Simulation summary

Al1 As1 Ga1 In5 Sb6 (Cm) by HISS → average volume per atom 31.6 A^3/atom
Al2 Ba1 S2 Se2 (Cccm) by r2SCAN → average volume per atom 27.6 A^3/atom
Ag1 Al3 (Pmmm) by SG4 → average volume per atom 16.3 A^3/atom
Ni2Al (Cmc21) by optB86b-vdW → average volume per atom 11.8 A^3/atom
C2 Ga2 Hf1 Sc3 (P3m1) by r2SCAN → average volume per atom 16.9 A^3/atom
TaPt (P4/nmm), +1.5% biaxial strain in the (100) plane by optB88-vdW → average volume per atom 17.1 A^3/atom
ordered Mg0.25Zn0.75O (Cmmm), -1.6% strain applied along the [100] axis by PBEsol → average volume per atom 9.6 A^3/atom
CaWS4 (I41/a) by r²SCAN+SOC → average volume per atom 24.4 A^3/atom
Sr2PdLiN (P4/mmm) by LDA → average volume per atom 19.9 A^3/atom
TiRu3C2N2 (I4/mmm) by r2SCAN → average volume per atom 9.8 A^3/atom
As2 In4 N1 P1 (I-4) by PBEsol+D3(BJ) → average volume per atom 23.0 A^3/atom
Cu2 In1 O4 (I4_1/a) by HSE06 → average volume per atom 10.3 A^3/atom